Simulation summary

Formula	Space group	Functional	Result
Cu2YbCa2O4Br2	I4/mmm, No. 139	r²SCAN+U+rVV10	Ca 3d partial density of states at the Fermi level per eV per Ca atom 0.012; Yb 5d partial density of states at the Fermi level per eV per Yb atom 0.005; Yb 4f partial density of states at the Fermi level per eV per Yb atom 4.89; Cu 3d partial density of states at the Fermi level per eV per Cu atom 0.21; O 2p partial density of states at the Fermi level per eV per O atom 0.10; Br 4p partial density of states at the Fermi level per eV per Br atom 0.004
Co3Fe5	C2/m, No. 12	r2SCAN	Fe 3d partial density of states at the Fermi level per eV per Fe atom 0.29; Co 3d partial density of states at the Fermi level per eV per Co atom 0.23